Calculated properties

Compound  Space group  System  Theory  Remark  Substitution energy [eV]
La3RhAl3Sn2  #157  Sb atom occupying a Sn lattice site, 1 of 6 replaced  GGA-PBEsol  -  -0.40
Ti2SiSb3  #115  Bi atom occupying a Sb lattice site (9-fold site), 1 of 12 replaced  HSE06  doubtful: it includes the strain energy of another functional's geometry  0.54
La2Ni4GeP3  #115  Si atom occupying a Ge lattice site, 1 of 4 replaced  MACE-MPA-0 (machine-learned potential)  -  -0.32
In4Ga2PAs5  #5  Pb atom occupying an In lattice site (next to 3 As and 1 P), 1 of 12 replaced  r²SCAN  doubtful  1.43
Pd3AgS4  P42/m  Se substituting for S, 1 in 16  r²SCAN  -  0.20
cubic WSnO4  -  In atom occupying a Sn lattice site, 1 of 4 replaced  rSCAN  doubtful: it includes the strain energy of another functional's geometry  0.76
Ru2B3  #194  S atom occupying a B lattice site (6-fold site), 1 of 24 replaced  HSE06  -  2.47
Nb3WC4  #166  Ta atom occupying a W lattice site, 1 of 4 replaced  r²SCAN  -  -1.88